Computed values

Formula, Space group, Functional, Compression modulus [GPa]
NiFeCo6, Cmmm, MEAM (force field), 202
Hf4C3S, Cmmm, DFT-PBEsol, 224